First-principles data

| crystal | space group | case | functional | result |
|---|---|---|---|---|
| InGa3Te2Se2 | P3m1 | -2.4% biaxial strain in the (0001) plane, other dimensions held | PBE+D3(BJ) | strain energy per atom 10.53 meV/atom; mean in-plane stress σ$_{∥}$ (positive = tensile) -2.515 GPa |
| BaPCl | Cc | -3% biaxial strain in the (001) plane, other dimensions held | PET-OMAD-S (machine-learned potential) | strain energy per atom 12.23 meV/atom; mean in-plane stress σ$_{∥}$ (positive = tensile) -2.368 GPa |
| C4 Ge3 Si5 | Pm, #6 | +1.6% equibiaxial strain in (100), other strain components zero | PET-OMAD-S (machine-learned potential) | strain energy per atom 5.781 meV/atom; mean in-plane stress σ$_{∥}$ (positive = tensile) 4.145 GPa |
| Fe4CoNi3 | P4mm | +1.2% biaxial strain in the (100) plane | MEAM (force field) | strain energy per atom 3.427 meV/atom; mean in-plane stress σ$_{∥}$ (positive = tensile) 3.943 GPa |
| orthorhombic SnS | Pnma, #62 | +2.4% equibiaxial strain in (100), other strain components zero | rVV10 | strain energy per atom 7.629 meV/atom; mean in-plane stress σ$_{∥}$ (positive = tensile) 1.840 GPa |
| Ga1 In1 P1 Sb1 | P3m1, #156 | (0001) in-plane biaxial strain of -0.5% | PET-OMat-S (machine-learned potential) | strain energy per atom 0.504 meV/atom; mean in-plane stress σ$_{∥}$ (positive = tensile) -0.575 GPa |
| Hg4 S2 Se1 Te1 | P-4m2, #115 | (110) in-plane biaxial strain of +3.6% | Stillinger-Weber (force field) | strain energy per atom 13.70 meV/atom; mean in-plane stress σ$_{∥}$ (positive = tensile) 2.139 GPa |
| Mg1 O4 Sn3 | Amm2, #38 | (001) in-plane biaxial strain of -0.8% | PBE+D3(BJ) | strain energy per atom 1.252 meV/atom; mean in-plane stress σ$_{∥}$ (positive = tensile) -1.292 GPa |
| Sr2HfTiO6 | Fm-3m | -1.2% uniaxial strain along [001] | PBE | strain energy per atom 1.858 meV/atom; uniaxial stress σ (positive in tension) -3.637 GPa |
| Br1 Cl1 K2 O6 | R3m, #160 | uniaxial [1-100] strain of +1.2% | PET-OMAD-S+D3(BJ) (machine-learned potential) | strain energy per atom 0.231 meV/atom; uniaxial stress σ (positive in tension) 0.399 GPa |
| Hf2 Nb1 O8 Zr1 | P-4m2, #115 | [110] axis strained by +1.5%, remaining dimensions unchanged | PBE | strain energy per atom 3.169 meV/atom; uniaxial stress σ (positive in tension) 6.401 GPa |
| Ni1 Si2 | Fm-3m, #225 | uniaxial [001] strain of -2.4% | GFN1-xTB (tight binding) | strain energy per atom -0.017 meV/atom; uniaxial stress σ (positive in tension) -0.134 GPa |